## CaGeN2 in I-42d
r2SCAN results
electronic permittivity: 5.19
lowest optical vibration at Γ: 145 cm⁻¹
highest vibration at Γ, with the longitudinal shift: 822 cm⁻¹
mean frequency of the polar vibrations: 207 cm⁻¹

## Sn3KSbTe5 in No. 160
r2SCAN results
electronic permittivity: 25.55